Task: estimate the ωB97X-D3(BJ) result for the reactant complex of the gas-phase protolysis Cu(iPr-amd) + N2H4 → Cu(NH2NH) + HiPr-amd (singlet; HiPr-amd: N,N'-diisopropylacetamidine, iPr-amd: N,N'-diisopropylacetamidinate).
Answer: H-N distance (bond that the reaction forms) 2.38 Å and H-N Mayer bond order (bond that the reaction forms) 0.05

Q: What does ωB97X-D3(BJ) give for the transition state of the gas-phase reaction HN(CH3)2 + SiH(NH2)3 → H2 + Si(NH2)3(N(CH3)2) (singlet path; second reactant: a molecular model of a hydride on nitride; surface modeled: silicon nitride)?
A: The H-N distance (breaking bond) is 1.21 Å, the H-N Mayer bond order (breaking bond) is 0.46, the Si-H distance (breaking bond) is 2.04 Å, the Si-H Mayer bond order (breaking bond) is 0.42, the H-H distance (forming bond) is 1.14 Å and the H-H Mayer bond order (forming bond) is 0.49.

Q: What does ωB97X-D3(BJ) give for the reactant complex of the gas-phase protolysis Cu(iPr-amd) + HI → CuI + HiPr-amd (singlet; HiPr-amd: N,N'-diisopropylacetamidine, iPr-amd: N,N'-diisopropylacetamidinate)?
A: The H-N distance (bond that the reaction forms) is 2.88 Å and the H-N Mayer bond order (bond that the reaction forms) is 0.00.

Q: What does ωB97X-D3(BJ) give for the gas-phase reaction Hf(N(CH3)2)3Cp + Si(NH2)4 → Hf(NHSi(NH2)3)(N(CH3)2)2Cp + HN(CH3)2 (second reactant: a molecular model of an amino group; surface modeled: silicon nitride)?
A: The H-N distance (new bond in the second product) is 1.01 Å and the H-N Mayer bond order (new bond in the second product) is 0.98.

Q: What does ωB97X-D3(BJ) give for the reactant complex (RC) for C₆H₅NH₂ + Si(OCH₃)(OSiH₃)₃ → Si(OH)(OSiH₃)₃ + C₆H₅NHCH₃ in the gas phase (singlet; second reactant: a molecular model of a methoxy group; surface modeled: silica)?
A: The H-N distance (bond that the reaction breaks) is 1.01 Å, the H-N Mayer bond order (bond that the reaction breaks) is 0.97, the C-O distance (bond that the reaction breaks) is 1.42 Å, the C-O Mayer bond order (bond that the reaction breaks) is 0.87, the H-O distance (bond that the reaction forms) is 2.16 Å and the H-O Mayer bond order (bond that the reaction forms) is 0.00.

Q: What does ωB97X-D3(BJ) give for the WOCl₄ + N₂H₄ → W(NH₂NH)(OH)Cl₄ addition transition state in the gas phase (on the singlet potential energy surface)?
A: The H-N distance (breaking bond) is 1.32 Å, the H-N Mayer bond order (breaking bond) is 0.38, the W-N distance (forming bond) is 2.16 Å, the W-N Mayer bond order (forming bond) is 1.29, the H-O distance (forming bond) is 1.20 Å and the H-O Mayer bond order (forming bond) is 0.51.

Task: estimate the ωB97X-D3(BJ) result for the transition state of the gas-phase reaction Ru(dmbd)(CO)2 + cyclo[NHSiH2NHSiH2] → RuH(cyclo[NSiH2NHSiH2])(dmbd)(CO)2 (singlet path; second reactant: a molecular model of a silazane ring of two Si; surface modeled: silicon nitride; dmbd: 2,3-dimethylbutadiene).
Answer: H-N distance (breaking bond) 1.58 Å, H-N Mayer bond order (breaking bond) 0.19, Ru-H distance (forming bond) 1.59 Å, Ru-H Mayer bond order (forming bond) 0.65, Ru-N distance (forming bond) 2.13 Å and Ru-N Mayer bond order (forming bond) 0.48

Task: estimate the ωB97X-D3(BJ) result for the transition state of the gas-phase reaction Zr(N(CH3)2)4 + SiH3NHSiH3 → Zr(N(SiH3)2)(N(CH3)2)3 + HN(CH3)2 (singlet path; second reactant: a molecular model of an imide bridge; surface modeled: silicon nitride).
Answer: H-N distance (forming bond) 1.42 Å and H-N Mayer bond order (forming bond) 0.32

Q: What does ωB97X-D3(BJ) give for the reactant complex of the gas-phase reaction Ru(cyclo[CHCHCHCHN])(EtCp) + Si(OH)(NH2)3 → Ru(OSi(NH2)3)(EtCp) + cyclo[CHCHCHCHNH] (singlet; second reactant: a molecular model of a silanol on nitride; surface modeled: silicon nitride)?
A: The H-N distance (bond that the reaction forms) is 1.85 Å and the H-N Mayer bond order (bond that the reaction forms) is 0.04.

Q: What does ωB97X-D3(BJ) give for the transition state of the gas-phase addition RuO4 + NH3 → RuO2(NH2O)(OH) (singlet path)?
A: The H-N distance (breaking bond) is 1.06 Å, the H-N Mayer bond order (breaking bond) is 0.85, the H-O distance (forming bond) is 1.58 Å, the H-O Mayer bond order (forming bond) is 0.16, the N-O distance (forming bond) is 1.81 Å and the N-O Mayer bond order (forming bond) is 0.50.

Q: What does ωB97X-D3(BJ) give for the transition state of the gas-phase reaction C6H5NH2 + Si(O)(OSiH3)2 → Si(OH)(OSiH3)2(NHC6H5) (singlet path; second reactant: a molecular model of a silanone, which is an Si=O; surface modeled: silica)?
A: The H-N distance (breaking bond) is 1.24 Å, the H-N Mayer bond order (breaking bond) is 0.49, the H-O distance (forming bond) is 1.38 Å, the H-O Mayer bond order (forming bond) is 0.36, the Si-N distance (forming bond) is 1.87 Å and the Si-N Mayer bond order (forming bond) is 0.80.

Q: What does ωB97X-D3(BJ) give for the gas-phase reaction NH3 + SiH(OSiH3)3 → H2 + Si(NH2)(OSiH3)3 (second reactant: a molecular model of a hydride; surface modeled: silica)?
A: The H-N distance (reacting bond in the first reactant) is 1.01 Å, the H-N Mayer bond order (reacting bond in the first reactant) is 1.00, the Si-H distance (reacting bond in the second reactant) is 1.47 Å, the Si-H Mayer bond order (reacting bond in the second reactant) is 0.97 and the Hirshfeld charge on the Si at the reaction site in the second reactant is 0.56 e.

Q: What does ωB97X-D3(BJ) give for the gas-phase reaction NH3 + cyclo[CH2SiH2CH2SiH2] → CH3SiH2CH2SiH2NH2 (second reactant: a molecular model of a carbosilane ring of two Si; surface modeled: a low-k organosilicate)?
A: The H-N distance (broken bond, in the product) is 4.54 Å, the H-N Mayer bond order (broken bond, in the product) is 0.00, the H-C distance (new bond in the product) is 1.10 Å, the H-C Mayer bond order (new bond in the product) is 0.94, the Si-N distance (new bond in the product) is 1.73 Å and the Si-N Mayer bond order (new bond in the product) is 1.13.

Q: What does ωB97X-D3(BJ) give for the transition state of the gas-phase reaction Si(CH3)3(N(CH3)2) + SiH3OH → Si(CH3)3(OSiH3) + HN(CH3)2 (singlet path; second reactant: a molecular model of a lone silanol, in its smallest model; surface modeled: silica)?
A: The H-N distance (forming bond) is 1.07 Å and the H-N Mayer bond order (forming bond) is 0.79.

Task: estimate the ωB97X-D3(BJ) result for the transition state of the gas-phase reaction Ru(C6H6) + Si(NH2)4 → RuH(NHSi(NH2)3)(C6H6) (triplet path; second reactant: a molecular model of an amino group; surface modeled: silicon nitride) (remark: another of the model's groups binds in the highest saddle, which may lie too low).
Answer: H-N distance (breaking bond) 1.50 Å, H-N Mayer bond order (breaking bond) 0.35, Ru-H distance (forming bond) 1.66 Å, Ru-H Mayer bond order (forming bond) 0.61, Ru-N distance (forming bond) 2.03 Å and Ru-N Mayer bond order (forming bond) 0.56

Task: estimate the ωB97X-D3(BJ) result for TS(SiH₃N(CH₃)₂ + SiH₂Cl₂ → SiH₃SiHCl₂ + HN(CH₃)₂, gas-phase silylation) (on the singlet potential energy surface).
Answer: H-N distance (forming bond) 1.06 Å and H-N Mayer bond order (forming bond) 0.77

Q: What does ωB97X-D3(BJ) give for the gas-phase complex formed between HN(CH₃)₂ and cyclic OSiH₂OSiH₂ before they react to yield CH₃N(CH₃)SiH₂OSiH₂OH (singlet; second reactant: a molecular model of a siloxane ring of two Si; surface modeled: silica)?
A: The H-N distance (bond that the reaction breaks) is 1.02 Å, the H-N Mayer bond order (bond that the reaction breaks) is 0.95, the Si-O distance (bond that the reaction breaks) is 1.71 Å, the Si-O Mayer bond order (bond that the reaction breaks) is 0.97, the H-O distance (bond that the reaction forms) is 2.53 Å and the H-O Mayer bond order (bond that the reaction forms) is 0.00.